ordered W0.6Mo0.4Si2 [C2/m, #12], +3% uniaxial strain along [010] by DFT-PBE => density of states N(E) averaged over approximately E_F ± 0.4 eV 0.133 states/eV per atom
TaWMo2Se8 [Pmm2], +0.75% biaxial strain in the (010) plane by GFN1-xTB (tight binding) => density of states N(E) averaged over approximately E_F ± 0.4 eV 0.296 states/eV per atom, E_strained − E_unstrained 1.173 meV per atom, average in-plane stress (σ_xx + σ_yy)/2 (tensile > 0) 1.270 GPa
Mo2WNbS8 [Pmm2, #25], -3% biaxial strain in the (010) plane, other dimensions held by r2SCAN+D3(BJ) => density of states N(E) averaged over approximately E_F ± 0.4 eV 0.221 states/eV per atom, E_strained − E_unstrained 31.17 meV per atom, average in-plane stress (σ_xx + σ_yy)/2 (tensile > 0) -9.662 GPa
VWCrO6 [P-421m, #113] by DFT-PBE => density of states N(E) averaged over approximately E_F ± 0.4 eV 0.310 states/eV per atom, DOS spin polarization near E_F 59.33 %, largest on-site spin moment 2.332 μ_B
ordered Sn0.25Si0.75 [P3m1, #156], +3% shear strain between [11-20] and [0001] by DFT-PBEsol => density of states N(E) averaged over approximately E_F ± 0.4 eV 0.179 states/eV per atom, E_strained − E_unstrained 2.180 meV per atom, shear component of the stress tensor 1.000 GPa
WNb2Hf3N6 [Cmmm, #65] by DFT-r2SCAN => density of states N(E) averaged over approximately E_F ± 0.4 eV 0.425 states/eV per atom
TiW2HfO8 [Cmmm, #65], +1% uniaxial strain along [001] by r2SCAN+rVV10 => density of states N(E) averaged over approximately E_F ± 0.4 eV 0.380 states/eV per atom
RuCo2Ni2Si10 [R-3m], +2% biaxial strain in the (0001) plane by DFT-PBE => density of states N(E) averaged over approximately E_F ± 0.4 eV 0.312 states/eV per atom, E_strained − E_unstrained 9.850 meV per atom, average in-plane stress (σ_xx + σ_yy)/2 (tensile > 0) 5.242 GPa